Relaxed structures from a DFT study of these cases:
- C on Si's site with added F near the interface of nitrided SiO2 on the polar faces of 4H-SiC
- C on Si's site near the interface of nitrided SiO2 on the polar faces of 4H-SiC

They can include metastable forms and reference structures, such as a clean host or a free molecule. Learned potentials proposed many of the starting structures, and made any amorphous part.

A periodic cell (C84FH3N13O62Si121, net moment 1 μB), relaxed in r2SCAN:
284
Lattice="11.0972 0 0 -0.4268 11.089 0 -0.4669 -0.38 26.8402" pbc="T T T"
C 7.989 0.707 0.544
C 2.028 2.063 0.721
C 3.289 7.288 0.694
C 0.211 7.952 0.682
C 10.132 2.943 0.798
C 6.342 6.518 0.756
N 5.007 1.383 0.922
C 1.219 5.062 0.865
N 8.377 8.79 0.883
N 5.408 9.57 0.864
N 2.453 10.255 0.942
N 10.546 10.975 0.897
N 7.096 3.613 0.971
N 4.196 4.289 0.973
N 9.253 5.828 1.002
Si 9.732 1.14 1.308
Si 6.683 1.908 1.349
Si 5.03 7.856 1.279
Si 1.997 8.554 1.327
Si 10.049 9.293 1.292
Si 7.106 10.012 1.252
Si 1.579 0.328 1.363
Si 3.76 2.593 1.363
Si 0.766 3.337 1.427
Si 8.779 4.141 1.429
Si 5.844 4.781 1.438
Si 2.947 5.518 1.429
Si 8.051 7.08 1.4
Si 4.142 10.763 1.36
Si -0.155 6.254 1.464
C 1.581 0.383 3.25
C 9.686 1.14 3.211
C 6.712 1.863 3.24
C 4.996 7.778 3.196
C 1.996 8.501 3.225
C 10.128 9.244 3.206
C 7.132 10.034 3.182
C 4.146 10.739 3.247
C 3.716 2.597 3.259
C 0.748 3.34 3.292
C 8.833 4.095 3.296
C 5.858 4.834 3.303
C 2.885 5.568 3.295
C -0.117 6.293 3.314
C 7.982 7.062 3.275
Si 8.84 10.493 3.841
Si 6.28 0.147 3.874
Si 3.291 0.875 3.889
Si 0.302 1.611 3.882
Si 8.409 2.36 3.886
Si 5.43 3.096 3.898
Si 2.456 3.835 3.913
Si 10.549 4.567 3.919
Si 7.559 5.335 3.92
Si 4.586 6.069 3.905
Si 1.594 6.792 3.905
Si 9.692 7.544 3.901
Si 6.702 8.303 3.857
Si 3.714 9.012 3.86
Si 0.725 9.743 3.869
C 8.839 10.488 5.748
C 6.281 0.146 5.776
C 3.295 0.881 5.782
C 0.303 1.615 5.772
C 8.414 2.36 5.779
C 5.436 3.103 5.787
C 2.45 3.842 5.796
C 10.55 4.576 5.797
C 7.559 5.333 5.802
C 4.582 6.072 5.794
C 1.59 6.797 5.794
C 9.69 7.543 5.788
C 6.698 8.29 5.768
C 3.715 9.011 5.768
C 0.731 9.742 5.765
Si 1.585 0.378 6.388
Si 9.692 1.119 6.386
Si 6.71 1.869 6.412
Si 3.732 2.609 6.407
Si 0.737 3.344 6.403
Si 8.835 4.093 6.404
Si 5.854 4.833 6.423
Si 2.878 5.571 6.415
Si -0.126 6.31 6.405
Si 7.981 7.058 6.415
Si 4.998 7.793 6.416
Si 2.012 8.52 6.412
Si 10.12 9.265 6.401
Si 7.133 10.007 6.4
Si 4.148 10.738 6.405
C 1.589 0.376 8.265
C 9.692 1.117 8.264
C 6.71 1.874 8.304
C 3.738 2.616 8.286
C 0.737 3.349 8.283
C 8.829 4.1 8.278
C 5.849 4.835 8.315
C 2.879 5.574 8.296
C -0.131 6.316 8.282
C 7.983 7.056 8.31
C 4.996 7.79 8.312
C 2.01 8.521 8.308
C 10.123 9.27 8.292
C 7.133 10.005 8.296
C 4.15 10.739 8.301
Si -0.114 -0.094 8.915
Si 7.99 0.64 8.929
Si 5.001 1.378 8.935
Si 2.038 2.092 8.874
Si 10.096 2.849 8.863
Si 7.133 3.605 8.936
Si 1.164 5.105 8.892
Si 9.269 5.817 8.932
Si 0.296 8.031 8.936
Si 8.418 8.784 8.934
Si 5.428 9.507 8.946
Si 2.44 10.247 8.933
Si 4.144 4.34 8.952
Si 6.275 6.561 8.951
Si 3.29 7.293 8.956
C 2.047 2.083 10.73
C 10.089 2.849 10.714
C -0.106 -0.083 10.812
C 7.993 0.647 10.828
C 4.995 1.381 10.833
C 7.137 3.613 10.833
C 1.163 5.116 10.758
C 9.271 5.815 10.838
C 0.283 8.025 10.839
C 8.426 8.793 10.829
C 2.44 10.243 10.832
C 4.141 4.345 10.867
C 6.277 6.565 10.855
C 3.277 7.29 10.87
C 5.428 9.499 10.852
Si 0.737 3.34 11.153
Si 9.716 1.154 11.428
Si 6.704 1.886 11.442
Si 8.867 4.076 11.439
Si 7.999 7.071 11.448
Si 1.598 0.395 11.457
Si 3.697 2.61 11.461
Si 5.861 4.839 11.484
Si 2.837 5.565 11.502
Si -0.121 6.29 11.488
Si 4.981 7.773 11.507
Si 1.975 8.528 11.467
Si 10.139 9.295 11.454
Si 7.14 10.012 11.46
Si 4.149 10.738 11.456
C 0.745 3.303 12.88
C 9.735 1.183 13.329
C 6.69 1.896 13.313
C 8.028 7.107 13.321
C 1.571 0.247 13.424
C 3.659 2.602 13.375
C 8.902 4.061 13.362
C 5.894 4.852 13.399
C 4.929 7.759 13.438
C 1.833 8.658 13.369
C 10.317 9.373 13.382
C 7.173 10.018 13.352
C 4.163 10.724 13.351
C 2.797 5.562 13.451
C -0.133 6.254 13.451
C 0.733 9.8 13.517
Si 6.291 0.166 13.948
Si 0.375 1.782 13.889
Si 8.413 2.367 13.933
Si 2.204 3.748 13.904
Si -0.37 4.363 13.909
Si 7.667 5.356 13.92
Si 3.62 9.041 13.947
Si 3.313 0.843 14.002
Si 5.415 3.131 13.991
Si 9.745 7.637 13.986
Si 6.697 8.292 13.985
Si 8.901 10.566 13.963
Si 4.535 5.987 14.069
Si 1.514 6.823 14.097
C 0.741 3.268 15.2
O 7.922 5.46 15.54
H 6.711 8.28 15.467
O 3.668 0.956 15.618
O 8.406 2.191 15.574
O 3.456 8.981 15.585
O 8.616 10.747 15.599
N 6.337 0.404 15.693
O 4.52 5.676 15.711
N 9.541 7.775 15.713
N 5.38 3.104 15.751
N 1.537 6.867 15.9
Si 7.96 0.747 16.203
Si 5.082 1.456 16.283
H 0.724 3.236 16.29
N 0.773 9.387 16.282
Si 8.972 6.301 16.431
Si 2.21 8.394 16.425
F 0.895 10.803 16.405
Si 4.992 4.484 16.738
O 10.331 5.392 16.681
Si 10.398 8.695 16.903
Si 0.561 6.204 17.221
O 6.092 5.166 17.73
O 8.2 6.757 17.749
O 7.948 0.84 17.786
O 3.893 3.893 17.823
O 4.942 1.503 17.903
O -0.103 7.541 17.885
O 2.769 8.178 17.91
O 9.635 9.618 17.974
Si 6.855 6.339 18.535
O 1.153 5.572 18.619
Si 3.984 2.543 18.733
O 5.937 7.666 18.718
O 0.247 0.599 18.885
O 2.522 1.878 18.898
O 2.027 10.291 19.249
Si 7.603 0.395 19.292
O 6.029 10.329 19.336
Si 9.959 10.453 19.321
Si 2.511 8.753 19.393
Si 1.738 0.634 19.525
Si 5.547 8.83 19.78
O 8.977 -0.176 19.888
O 7.428 5.8 19.939
Si 0.68 6.31 20.038
O 7.343 1.752 20.126
O 10.141 6.16 20.145
O 1.448 7.764 20.124
O 3.962 8.794 20.099
O 4.565 2.771 20.215
O -0.414 9.768 20.634
Si 8.787 5.498 20.768
O 8.889 3.872 20.885
O 1.528 0.753 21.144
O 6.281 8.436 21.157
Si 7.861 2.701 21.347
O 1.193 5.587 21.403
Si 5.077 2.599 21.735
O 6.489 3.383 21.898
Si 0.229 10.656 21.859
O 5.407 1.061 22.155
O 8.556 6.133 22.227
O 7.651 10.377 22.21
O 8.581 1.821 22.503
Si 6.627 9.184 22.532
O 3.932 3.106 22.741
O 10.559 0.144 22.762
O 1.236 9.868 22.853
Si 8.989 0.338 23.015
Si 1.282 5.761 23.004
O 5.317 9.801 23.241
O 2.337 6.907 23.439
Si 5.277 0.223 23.534
Si 7.719 6.582 23.512
O 7.309 8.13 23.502
O 1.806 4.365 23.599
O 6.396 5.663 23.673
O -0.113 6.131 23.722
O 3.719 0.194 23.89
Si 3.168 3.644 24.048
Si 2.035 10.332 24.192
O 8.658 0.027 24.589
O 4.585 7.29 24.674
O 6.153 0.855 24.765
O 4.2 4.649 24.782
Si 5.292 5.835 24.829
O 8.629 6.504 24.825
Si 2.99 7.497 24.787
O 2.577 9.031 24.957
O 2.651 2.506 25.073
Si 10.129 6.045 25.095
O 1.506 0.111 25.155
O -0.055 2.143 25.211
O 8.268 2.378 25.349
Si 7.61 0.869 25.512
O 10.005 4.461 25.46
Si 1.42 1.639 25.691
Si 9.738 2.908 25.821
O 2.536 6.673 26.118
O -0.284 7.146 26.111
O 6.124 5.856 26.207
H 0.8 4.687 26.615

A periodic cell (C84FH3N13O62Si121, net moment 1 μB), relaxed in r2SCAN:
284
Lattice="11.0972 0 0 -0.4268 11.089 0 -0.4669 -0.38 26.8402" pbc="T T T"
C 7.992 0.696 0.544
C 2.036 2.055 0.707
C 3.295 7.283 0.693
C 0.216 7.943 0.685
C 10.137 2.934 0.793
C 6.348 6.509 0.753
N 5.014 1.371 0.922
C 1.223 5.053 0.859
N 8.383 8.78 0.885
N 5.414 9.559 0.865
N 2.459 10.244 0.938
N 10.552 10.965 0.894
N 7.103 3.601 0.969
N 4.202 4.279 0.969
N 9.258 5.818 1.004
Si 9.737 1.129 1.306
Si 5.036 7.846 1.281
Si 2.003 8.545 1.331
Si 10.054 9.283 1.295
Si 7.112 10.001 1.255
Si 1.586 0.319 1.356
Si 6.689 1.896 1.352
Si 3.767 2.583 1.36
Si 0.772 3.327 1.421
Si 8.784 4.13 1.43
Si 5.851 4.771 1.435
Si 2.953 5.509 1.423
Si 8.057 7.07 1.403
Si 4.148 10.752 1.361
Si -0.15 6.244 1.464
C 1.588 0.372 3.245
C 9.693 1.127 3.21
C 6.72 1.849 3.242
C 5.003 7.766 3.197
C 2.002 8.491 3.227
C 10.135 9.232 3.208
C 7.138 10.021 3.185
C 4.152 10.726 3.248
C 3.722 2.585 3.256
C 0.755 3.327 3.288
C 8.84 4.081 3.296
C 5.865 4.822 3.3
C 2.892 5.557 3.291
C -0.11 6.281 3.314
C 7.989 7.05 3.277
Si 8.847 10.48 3.844
Si 6.287 0.132 3.878
Si 3.297 0.862 3.889
Si 0.31 1.597 3.881
Si 8.417 2.345 3.888
Si 5.437 3.082 3.897
Si 2.463 3.822 3.91
Si 10.556 4.554 3.918
Si 7.567 5.322 3.921
Si 4.592 6.056 3.904
Si 1.601 6.779 3.905
Si 9.7 7.531 3.904
Si 6.709 8.29 3.861
Si 3.72 8.999 3.862
Si 0.732 9.732 3.87
C 6.288 0.128 5.782
C 3.302 0.865 5.783
C 0.311 1.599 5.772
C 8.424 2.342 5.781
C 5.446 3.086 5.784
C 2.458 3.828 5.793
C 10.558 4.561 5.795
C 7.57 5.318 5.802
C 4.59 6.055 5.793
C 1.598 6.783 5.795
C 9.699 7.529 5.791
C 6.705 8.274 5.771
C 3.722 8.996 5.77
C 0.738 9.729 5.768
C 8.847 10.472 5.752
Si 1.593 0.363 6.395
Si 9.702 1.102 6.393
Si 6.719 1.851 6.415
Si 3.741 2.593 6.404
Si 0.745 3.328 6.401
Si 8.845 4.074 6.405
Si 5.864 4.816 6.418
Si 2.885 5.556 6.415
Si -0.117 6.293 6.407
Si 7.991 7.043 6.419
Si 5.003 7.776 6.417
Si 2.018 8.506 6.415
Si 10.129 9.251 6.407
Si 7.142 9.989 6.408
Si 4.153 10.721 6.41
C 1.597 0.36 8.275
C 9.703 1.094 8.273
C 6.72 1.852 8.305
C 3.75 2.599 8.278
C 0.744 3.33 8.277
C 8.841 4.077 8.278
C 5.862 4.814 8.306
C 2.886 5.557 8.298
C -0.122 6.296 8.285
C 7.995 7.04 8.317
C 5 7.771 8.313
C 2.015 8.506 8.313
C 10.134 9.252 8.301
C 7.145 9.984 8.306
C 4.153 10.718 8.309
Si -0.103 -0.114 8.936
Si 8.002 0.62 8.94
Si 5.009 1.36 8.936
Si 2.049 2.083 8.872
Si 10.108 2.826 8.872
Si 7.144 3.583 8.936
Si 4.158 4.321 8.941
Si 1.171 5.077 8.894
Si 9.278 5.791 8.931
Si 6.282 6.54 8.941
Si 0.303 8.01 8.937
Si 5.436 9.489 8.948
Si 3.291 7.279 8.959
Si 8.436 8.767 8.95
Si 2.441 10.229 8.951
C 2.067 2.081 10.717
C 10.1 2.818 10.722
C -0.087 -0.108 10.843
C 8.008 0.622 10.835
C 5.004 1.359 10.832
C 7.15 3.586 10.832
C 4.162 4.329 10.846
C 1.171 5.081 10.761
C 9.279 5.783 10.834
C 6.282 6.542 10.837
C 0.29 7.991 10.842
C 3.272 7.278 10.88
C 8.456 8.772 10.862
C 5.436 9.478 10.851
C 2.431 10.223 10.865
Si 0.743 3.301 11.192
Si 6.714 1.857 11.444
Si 8.881 4.042 11.448
Si 8.001 7.035 11.431
Si 1.609 0.421 11.488
Si 9.732 1.128 11.465
Si 3.717 2.602 11.459
Si 5.877 4.814 11.473
Si 2.853 5.533 11.48
Si -0.114 6.25 11.482
Si 4.989 7.75 11.489
Si 1.958 8.504 11.489
Si 10.185 9.267 11.491
Si 7.151 9.991 11.467
Si 4.152 10.718 11.458
C 0.741 3.26 12.915
C 1.678 0.654 13.345
C 9.752 1.142 13.347
C 6.698 1.863 13.314
C 7.993 7.039 13.294
C 3.728 2.633 13.368
C 8.913 4.021 13.372
C 5.916 4.828 13.388
C 2.844 5.493 13.401
C -0.136 6.208 13.438
C 4.937 7.724 13.406
C 1.819 8.503 13.429
C 7.175 9.979 13.355
C 4.153 10.694 13.353
C 10.321 9.251 13.463
Si 8.43 2.316 13.928
Si 2.216 3.722 13.894
Si -0.346 4.334 13.914
Si 7.667 5.299 13.923
Si 9.671 7.507 13.948
Si 3.646 8.994 13.931
Si 6.287 0.136 13.955
Si 3.365 0.902 13.988
Si 5.447 3.121 13.99
Si 4.558 5.954 14.045
Si 6.693 8.255 13.972
Si 8.893 10.542 14.009
Si 1.554 6.63 14.085
C 0.607 9.144 14.131
Si 0.372 1.745 14.168
C 0.816 3.448 15.228
F 0.194 0.839 15.544
O 7.909 5.43 15.548
H 6.688 8.22 15.452
N 0.687 9.185 15.498
O 3.642 0.959 15.62
O 8.397 2.159 15.57
N 9.438 7.744 15.648
O 3.509 8.898 15.556
O 8.503 10.665 15.619
N 6.296 0.394 15.698
O 4.555 5.676 15.69
N 5.387 3.097 15.756
N 1.653 6.706 15.863
Si 7.92 0.733 16.204
Si 2.155 8.34 16.227
Si 5.053 1.456 16.291
H 0.838 3.491 16.318
Si 8.934 6.299 16.442
Si 10.423 8.755 16.617
Si 5.011 4.488 16.727
O 10.305 5.435 16.727
Si 0.579 6.22 17.165
O 0.027 7.693 17.63
O 6.114 5.169 17.721
O 9.944 9.792 17.741
O 7.894 0.876 17.782
O 3.913 3.934 17.83
O 8.189 6.794 17.76
O 2.464 8.548 17.764
O 4.872 1.507 17.908
Si 6.846 6.35 18.537
O 1.135 5.67 18.603
O 5.916 7.667 18.701
Si 3.989 2.594 18.755
O 0.21 0.759 18.927
O 2.494 2.04 19.01
Si 10.024 10.495 19.2
Si 7.605 0.336 19.264
Si 2.394 8.911 19.325
O 5.963 10.345 19.306
O 2.013 10.479 19.374
Si 1.681 0.808 19.615
Si 5.476 8.844 19.728
O 8.523 10.666 19.695
O 7.419 5.813 19.944
O 3.879 8.783 19.929
Si 0.657 6.392 20.017
O 1.374 7.868 20.044
O 10.119 6.219 20.098
O 7.466 1.668 20.163
O 4.652 2.796 20.209
O -0.378 9.836 20.551
Si 8.795 5.503 20.742
O 8.931 3.875 20.833
O 6.143 8.471 21.144
O 1.415 0.886 21.226
Si 7.944 2.684 21.338
O 1.185 5.689 21.38
Si 5.144 2.603 21.733
Si 0.207 10.673 21.84
O 6.57 3.362 21.89
O 7.585 10.428 22.134
O 5.447 1.06 22.153
O 8.582 6.095 22.22
O 8.682 1.831 22.507
Si 6.592 9.21 22.493
O 4.004 3.116 22.742
O 10.514 0.003 22.792
O 1.265 9.891 22.791
Si 8.961 0.311 23.003
Si 1.298 5.788 22.988
O 5.327 9.814 23.291
O 2.353 6.923 23.439
O 7.351 8.15 23.399
Si 5.281 0.243 23.543
O 1.844 4.371 23.508
Si 7.735 6.597 23.48
O 6.4 5.698 23.66
O -0.092 6.121 23.731
O 3.716 0.226 23.856
Si 3.191 3.66 24.019
Si 2.038 10.353 24.149
O 8.592 -0.011 24.562
O 4.598 7.316 24.687
O 6.128 0.889 24.786
O 4.198 4.681 24.768
Si 5.3 5.857 24.824
O 8.64 6.541 24.799
Si 3 7.523 24.786
O 2.582 9.059 24.925
O 2.647 2.535 25.049
O 1.506 0.128 25.113
Si 10.127 6.048 25.091
O -0.049 2.157 25.2
O 8.277 2.355 25.342
Si 7.594 0.862 25.514
O 9.978 4.465 25.452
Si 1.429 1.65 25.671
Si 9.738 2.905 25.816
O 2.536 6.7 26.114
O -0.283 7.14 26.114
O 6.134 5.855 26.202
H 0.8 4.681 26.609

A periodic cell (C84FH3N13O62Si121, charge +1), relaxed in r2SCAN:
284
Lattice="11.0972 0 0 -0.4268 11.089 0 -0.4669 -0.38 26.8402" pbc="T T T"
C 7.985 0.701 0.548
C 2.028 2.06 0.709
C 3.286 7.29 0.697
C 0.207 7.945 0.688
C 10.129 2.94 0.799
C 6.341 6.512 0.758
N 5.005 1.376 0.931
C 1.215 5.056 0.868
N 8.374 8.783 0.894
N 5.405 9.564 0.873
N 2.449 10.248 0.946
N 10.542 10.969 0.903
N 7.095 3.606 0.982
N 4.194 4.282 0.98
N 9.249 5.82 1.015
Si 9.728 1.135 1.308
Si 5.028 7.849 1.279
Si 1.992 8.549 1.334
Si 10.046 9.286 1.297
Si 7.104 10.006 1.254
Si 1.577 0.325 1.356
Si 6.681 1.9 1.355
Si 3.757 2.587 1.363
Si 0.764 3.33 1.426
Si 8.777 4.133 1.436
Si 5.843 4.775 1.441
Si 2.945 5.513 1.427
Si 8.049 7.072 1.407
Si 4.138 10.756 1.362
Si -0.159 6.246 1.467
C 9.684 1.132 3.219
C 4.994 7.767 3.202
C 1.991 8.493 3.235
C 10.126 9.235 3.218
C 7.13 10.025 3.19
C 1.577 0.378 3.253
C 6.709 1.854 3.251
C 3.71 2.589 3.266
C 0.746 3.33 3.3
C 8.832 4.083 3.308
C 5.856 4.823 3.314
C 2.881 5.559 3.3
C -0.119 6.281 3.324
C 7.981 7.051 3.287
C 4.141 10.731 3.253
Si 8.838 10.486 3.846
Si 6.277 0.136 3.876
Si 3.286 0.867 3.892
Si 0.299 1.602 3.889
Si 8.407 2.349 3.893
Si 5.422 3.084 3.904
Si 2.452 3.825 3.919
Si 10.548 4.555 3.929
Si 7.558 5.321 3.928
Si 4.581 6.057 3.909
Si 1.591 6.781 3.909
Si 9.692 7.532 3.908
Si 6.7 8.292 3.857
Si 3.711 9.002 3.859
Si 0.722 9.739 3.873
C 6.278 0.132 5.782
C 3.289 0.869 5.793
C 0.3 1.604 5.79
C 8.411 2.345 5.794
C 5.423 3.085 5.802
C 2.443 3.828 5.814
C 10.551 4.559 5.818
C 7.561 5.313 5.818
C 4.575 6.054 5.806
C 1.588 6.783 5.806
C 9.694 7.526 5.802
C 6.697 8.274 5.771
C 3.714 8.999 5.769
C 0.729 9.738 5.777
C 8.838 10.48 5.761
Si 1.584 0.373 6.404
Si 9.69 1.112 6.403
Si 6.704 1.854 6.412
Si 3.717 2.591 6.425
Si 0.735 3.326 6.425
Si 8.838 4.071 6.42
Si 5.85 4.815 6.422
Si 2.868 5.555 6.429
Si -0.122 6.29 6.42
Si 7.981 7.043 6.415
Si 4.995 7.778 6.409
Si 2.01 8.51 6.405
Si 10.118 9.254 6.4
Si 7.13 9.991 6.397
Si 4.144 10.724 6.401
C 1.588 0.372 8.301
C 9.692 1.111 8.3
C 6.702 1.858 8.308
C 3.714 2.593 8.324
C 0.736 3.324 8.324
C 8.839 4.071 8.311
C 5.848 4.812 8.316
C 2.864 5.551 8.329
C -0.123 6.287 8.314
C 7.982 7.039 8.314
C 4.992 7.771 8.305
C 2.007 8.51 8.301
C 10.121 9.254 8.293
C 7.131 9.986 8.296
C 4.145 10.723 8.303
Si -0.116 -0.117 8.922
Si 7.98 0.621 8.921
Si 4.994 1.361 8.935
Si 10.119 2.837 8.925
Si 7.133 3.584 8.936
Si 1.155 5.054 8.945
Si 9.264 5.799 8.931
Si 6.27 6.541 8.934
Si 3.283 7.284 8.941
Si 0.298 8.019 8.923
Si 8.42 8.768 8.931
Si 5.423 9.49 8.931
Si 2.437 10.229 8.93
Si 2.012 2.083 8.951
Si 4.146 4.318 8.953
C -0.108 -0.113 10.818
C 7.974 0.622 10.814
C 4.99 1.363 10.837
C 10.124 2.833 10.826
C 7.142 3.59 10.839
C 9.266 5.797 10.835
C 6.27 6.541 10.834
C 3.271 7.287 10.85
C 0.288 8.017 10.819
C 8.429 8.776 10.839
C 5.418 9.48 10.835
C 2.44 10.216 10.831
C 2.01 2.068 10.877
C 4.149 4.319 10.866
C 1.153 5.049 10.863
Si 9.687 1.1 11.413
Si 6.701 1.864 11.438
Si 0.73 3.31 11.437
Si 8.857 4.068 11.446
Si 7.983 7.049 11.425
Si 7.122 9.986 11.444
Si 4.147 10.721 11.445
Si 1.593 0.313 11.499
Si 3.714 2.589 11.478
Si 5.869 4.82 11.477
Si 2.867 5.566 11.459
Si -0.131 6.303 11.454
Si 4.982 7.753 11.474
Si 1.969 8.509 11.47
Si 10.148 9.275 11.464
C 9.666 1.082 13.282
C 6.7 1.875 13.309
C 0.724 3.119 13.348
C 7.994 7.073 13.285
C 7.118 9.976 13.332
C 4.149 10.715 13.332
C 3.699 2.578 13.403
C 8.886 4.057 13.386
C 5.902 4.831 13.397
C 2.856 5.58 13.35
C -0.138 6.31 13.371
C 4.941 7.735 13.392
C 1.852 8.572 13.376
C 10.285 9.325 13.394
C 1.572 0.111 13.474
Si 0.268 1.363 13.922
Si 8.418 2.329 13.925
Si 2.427 3.861 13.863
Si 10.609 4.576 13.884
Si 7.643 5.357 13.939
Si 9.683 7.624 13.924
Si 3.649 9.008 13.896
Si 8.813 10.49 13.947
Si 6.266 0.149 13.951
Si 3.3 0.804 14.027
Si 5.455 3.112 14.014
Si 4.567 5.991 14.043
Si 6.676 8.26 13.965
C 0.722 9.631 13.97
Si 1.552 6.773 14.061
C 0.892 3.883 14.879
H 6.675 8.238 15.445
F 0.187 1.311 15.522
O 7.948 5.501 15.543
O 3.511 8.971 15.515
N 0.719 9.441 15.502
O 3.622 0.947 15.639
O 8.411 2.168 15.555
N 9.459 7.845 15.615
O 8.516 10.701 15.567
N 6.291 0.41 15.69
H 0.694 3.19 15.688
O 4.526 5.666 15.672
N 5.379 3.098 15.765
N 1.657 6.84 15.818
Si 7.92 0.74 16.198
Si 2.103 8.525 16.183
Si 5.041 1.455 16.309
Si 8.972 6.404 16.425
Si -0.613 8.897 16.54
Si 5.022 4.51 16.737
O 10.355 5.531 16.652
Si 0.612 6.348 17.131
O 0.046 7.812 17.576
O 6.146 5.215 17.674
O 8.223 6.85 17.749
O 2.466 8.668 17.725
O 9.904 9.86 17.703
O 7.902 0.886 17.768
O 3.939 3.958 17.843
O 4.864 1.52 17.918
Si 6.879 6.386 18.518
O 1.141 5.759 18.56
O 5.947 7.698 18.681
Si 4.004 2.622 18.781
O 0.253 0.784 18.886
O 2.503 2.094 19.033
Si 10.042 10.534 19.171
Si 7.624 0.371 19.272
Si 2.416 8.968 19.3
O 5.994 10.368 19.304
O 2.068 10.542 19.419
Si 1.695 0.849 19.631
Si 5.498 8.865 19.716
O 8.559 10.741 19.707
O 7.445 5.817 19.91
O 3.902 8.798 19.889
Si 0.672 6.449 20
O 1.392 7.921 20.011
O 7.474 1.718 20.143
O 10.135 6.255 20.083
O 4.685 2.825 20.219
O -0.354 9.865 20.514
Si 8.815 5.532 20.733
O 8.956 3.904 20.837
O 6.149 8.48 21.136
O 1.381 0.931 21.231
Si 7.966 2.712 21.337
O 1.201 5.743 21.361
Si 5.17 2.626 21.749
Si 0.204 10.689 21.826
O 6.596 3.386 21.903
O 7.564 10.452 22.125
O 5.467 1.08 22.155
O 8.574 6.135 22.201
O 8.703 1.842 22.492
Si 6.583 9.225 22.488
O 10.503 -0.022 22.782
O 4.026 3.13 22.755
O 1.272 9.915 22.773
Si 8.958 0.319 22.992
Si 1.308 5.81 22.974
O 5.311 9.822 23.279
O 2.36 6.94 23.445
O 7.346 8.175 23.402
Si 5.279 0.255 23.538
O 1.855 4.385 23.472
Si 7.732 6.621 23.472
O 6.396 5.724 23.661
O -0.084 6.126 23.726
O 3.712 0.251 23.846
Si 3.192 3.679 24.016
Si 2.038 10.372 24.137
O 8.588 0.005 24.555
O 4.598 7.335 24.718
O 6.12 0.891 24.791
O 4.189 4.704 24.774
Si 5.3 5.875 24.83
O 8.644 6.553 24.785
Si 2.999 7.544 24.793
O 2.581 9.081 24.92
O 1.506 0.145 25.107
O 2.635 2.564 25.051
Si 10.129 6.057 25.081
O -0.058 2.166 25.205
O 8.268 2.366 25.348
Si 7.589 0.87 25.509
O 9.973 4.477 25.459
Si 1.424 1.665 25.666
Si 9.73 2.917 25.817
O 2.518 6.722 26.12
O -0.291 7.144 26.119
O 6.135 5.853 26.21
H 0.79 4.683 26.618
